First-principles data

r²SCAN+rVV10 predicts that the etch step F(g) → F (on the site's own Sn), with the surface's Si-Si parted, and Si-F formed, and Sn-F parted (the first reaction of F• near the Sn-Si back bond of (*Si)SnF3; once the site has reacted with 2 F2; Sn in place of the reacting Si atom) on Si(100)-(2×1), with one F on each dimer atom (1.18 nm² cell) has a zero-point correction to ΔE_r, infinitely separated reactants to product of 0.06 eV.